Computed values

r²SCAN+rVV10 with HSE06 band edges run on cubic TiW(110) [bcc (110)] on a chalcopyrite MgGeP2(110) substrate (remark: this method failed a lab check: a barrier's change between two metals on one substrate) finished: electron injection barrier = 0.70 eV, hole injection barrier = 1.39 eV
r²SCAN+rVV10 with HSE06 band edges run on tetragonal ZnGa2Te4(100)/cubic MgSe(100) finished: barrier height for holes going from the film to the substrate = -0.24 eV, barrier height for electrons going from the substrate to the film = -1.24 eV
r²SCAN+rVV10 with HSE06 band edges run on trigonal AlPO4(10-10)/cubic HfO2(110) finished: barrier height for holes going from the film to the substrate = -2.06 eV, barrier height for electrons going from the substrate to the film = 0.35 eV
r²SCAN+rVV10 with HSE06 band edges run on orthorhombic MoO3(100)/rhombohedral La2GeI2(0001) finished: barrier height for holes going from the film to the substrate = -2.70 eV, barrier height for electrons going from the substrate to the film = -0.13 eV
r²SCAN+rVV10 run on hexagonal ZnO(10-10) on a tetragonal SnO2(110) substrate finished: work of separation = 1.40 J m-2, d_min (film–substrate) = 1.87 Å, interfacial dipole energy = -1.29 eV
HSE run on Si in place of Ga at the interface of NiAl(001) on GaAs(001), 1.56×10¹⁴ per cm² (remark: the reference site may not be converged; a lone dopant may differ; an idealized interface; the same calculation in r2SCAN failed its lab check on Si and Ge) finished: bulk-to-interface segregation energy ΔE_seg (GaAs bulk reference) = -0.86 eV
r²SCAN with hybrid band edges run on amorphous Y0.6Lu0.4O1.5 on GaP (remark: a learned potential made the glass; this method failed its lab check) finished: electron tunneling barrier = 1.122 eV, hole tunneling barrier = 2.069 eV
a dielectric-dependent hybrid + spin-orbit coupling run on KNbO3/LaGa0.25Sc0.75O3 on PrScO3(001) (remark: this method failed a lab check: barrier for electrons) finished: barrier height for electrons going from the first layer to the second layer = 3.309 eV